| Formula | Symmetry | Case | Theory | Magnetic-ion character at the poorer band edge in DMFT, set to 0 if gapless or if a wide band determines the gap [%] |
|---|---|---|---|---|
| Cu3Au-type MnNi3 | - | double counting: fixed, kelvin: 600 | r²SCAN+DMFT at 600 K with a fixed double counting | 0.00 |
| Lu2Co2Al | #71 | double counting: fixed, kelvin: 600 | r²SCAN+DMFT at 600 K with a fixed double counting | 0.00 |
| orthorhombic perovskite CaVO3 | - | double counting: following, kelvin: 600 | r²SCAN+DMFT at 600 K | 0.00 |
| MnFeCo6 | Amm2 | double counting: fixed, kelvin: 600 | r²SCAN+DMFT at 600 K with a fixed double counting | 0.00 |